Simulation summary

Formula	Symmetry	Case	Theory	Remark	Result
amorphous indium gallium zinc oxide with an atomic ratio of In:Ga:Zn = 3:1:1	-	O atom (bonded to 1 In and 2 Zn; 2.95 Å from the defect) at interstitial H (charge +1; as a hydroxyl; nearest metals In at 2.6 Å, In at 2.6 Å, In at 3.0 Å, Ga at 3.2 Å and In at 3.8 Å)	HSE06 on r2SCAN geometries	such values missed their lab check; a learned potential made the glass; the sign means little, as η is near 1	¹⁷O C_Q -4.10 MHz
clean Si(001)-2×1, with one Sb atom in the nearest like top site that isn't bonded to the site	-	reaction SiH3CH3(g) → SiH2CH3* + H* (dissociative adsorption) at the two atoms of one dimer (bare Si and bare Si), 2.36 nm² cell	r2SCAN+rVV10	this method missed its lab check on barriers	activation barrier relative to the adsorbed state 0.25 eV; energy of the transition state above the separated reactants -0.29 eV; activation energy for the back reaction 2.15 eV
bond scission of adsorbed SiHF that gives SiH* and F* on molybdenum (111)	-	-	rev-vdW-DF2	not checked against measurements	reaction energy at infinite separation of the adsorbed species -0.33 eV
cubic Sc2O3	Ia-3, #206	-	r2SCAN+rVV10//rev-vdW-DF2	not checked against measurements; counts from a magnetic state of an element, which rev-vdW-DF2 finds nonmagnetic	Gibbs formation energy at 200 °C under 1 bar O2, from solid Sc, harmonic phonons -3.628 eV atom⁻¹; Gibbs formation energy at 300 °C under 1 bar O2, from solid Sc, harmonic phonons -3.569 eV atom⁻¹; Gibbs formation energy at 400 °C under 1 bar O2, from solid Sc, harmonic phonons -3.511 eV atom⁻¹
amorphous indium gallium zinc oxide with an atomic ratio of In:Ga:Zn = 1:1:2	-	Zn atom (neighbours O at 1.93, 1.94 and 1.99 Å; H at 1.72 and 1.90 Å; nearest metal Ga at 2.91 Å; 1.72 Å from the defect) at an O vacancy holding two H (charge 0; as two H on metals; the missing O was bonded to 2 In and 2 Zn; nearest metals Zn at 1.8 Å, In at 2.2 Å, In at 2.4 Å, Zn at 3.0 Å and Ga at 3.4 Å)	HSE06 on r2SCAN geometries	such values missed their lab check; a learned potential made the glass	electric quadrupole interaction constant C_Q(⁶⁷Zn) 15.2 MHz; ηQ 0.49
free-standing (110) slab of nonpolar orthorhombic (Pbcn) HfO2 with 4 cation layers	-	hkl in the 4.9 × 5.7 × 5.2 Å cell setting, 2 H2O/39 Å² adsorbed on each face	r2SCAN on r2SCAN+rVV10 geometries	not checked against measurements; sensitive to the arrangement of H	magnitude of the vacuum potential step across the slab 0.01 eV
gas-phase reaction Y(tBu)3 → YH(tBu)2 + Me2C=CH2	-	-	PBE0-D3(BJ)	-	magnitude of the imaginary vibrational frequency at the first-order saddle point 463 cm^-1; length of the C-H bond being cleaved at the first-order saddle point 1.822 angstrom; length of the Y-C bond being cleaved at the first-order saddle point 2.472 angstrom; internuclear distance of the partially formed Y-H bond in the activated complex 2.025 angstrom
Ta	Im-3m	interstitial C at the coherent twin boundary on (112), after sliding sideways from the ideal structure	PBEsol on r2SCAN geometries	not checked against measurements; may be too low, as whole planes slid; may not be converged with the cell's size	segregation energy for the most stable site in the planar fault, with negative values meaning binding -0.549 eV
one chlorine atom introduced into the amorphous Ta2N structure	-	for 50% equilibrium filling of the most stable site under ideal Cl2 gas, averaged over the simulated samples	RPBE on rescaled r2SCAN geometries	not checked against measurements; the glass itself settled at a site, which makes this unsure; a most stable site has a host atom moved to another place, and a lower one may have been missed; a cell of the glass isn't fully settled; a learned potential made the glass	log₁₀(P_gas/1 bar) at T = 25 °C -3.2; log₁₀(P_gas/1 bar) at T = 100 °C -0.7; log₁₀(P_gas/1 bar) at T = 400 °C 3.6
bare Ir(111)	-	N atom (in C4H13NSi2; bonded to H and 2 Si, and to Ir of the surface) of reacted SiMe3(NHSiMe3) (split into C4H13NSi2 (on Ir) and 2 × CH3 (on Ir)), coverage 0.98 per nm²	PBEsol ΔSCF on r2SCAN+rVV10 geometries	not checked against measurements; other products may be lower	core-level N 1s binding-energy shift (relative to N bonded to H and 2 Si in gaseous SiMe3(NHSiMe3), after adding the adsorbate-free surface's work function) 0.60 eV
dimer-reconstructed Si(100)-(2×1) surface with each dimer atom capped by one H	-	etch step H2O2(g) → H2O (near the surface, with no covalent bond to it) + O (on the site's own Si and its neighbour Si), with the surface's Si-Si (the named bond) parted (the first reaction of H2O2 near the Si-Si dimer bond of (*Ge)(*Si)(*SiH)SiH; Ge in place of one of the site's Si neighbours), periodic surface cell, 1.18 nm² in area	HSE06-D3(BJ)//r2SCAN+rVV10 with a ωB97M-V cluster correction	not checked against measurements	binding energy of the reactant on the surface before reaction (negative if bound) -0.22 eV; reaction energy relative to the separated reactants -5.52 eV
c-In2O3	-	interstitial F atom (F_i), most stable geometry for each charge state	HSE06	the supercell may bias an open shell's anisotropy; not checked against measurements	ΔEf (q = 0) at a hydrostatic volume change ΔV/V0 = -1.5% 135 meV; ΔEf (q = 0) at a hydrostatic volume change ΔV/V0 = +1.5% -131 meV; change in defect formation energy at -2% biaxial strain in the (001) plane, most favorable orientation, charge state 0 129 meV; change in defect formation energy at +2% biaxial strain in the (001) plane, most favorable orientation, charge state 0 -226 meV; change in defect formation energy at -1% strain under uniaxial stress along [110] for charge state 0, most favorable orientation 2 meV; change in defect formation energy at +1% strain under uniaxial stress along [110] for charge state 0, most favorable orientation -75 meV